| Compound | Space group | Case | Functional | Remark | Volume [Å³/atom] |
|---|---|---|---|---|---|
| Mn2Co4Al3In3 | I4/mmm | - | r2SCAN | doubtful: two programs disagree under PBEsol | 14.3 |
| CsBaGaCl6 | P312 | - | MS-B86bl | - | 40.4 |
| AgGaGeSe4 | I-4 | +2.4% uniaxial strain along [100] | PBEsol | - | 24.6 |
| VIrGa | I4mm | - | AM05 | - | 13.5 |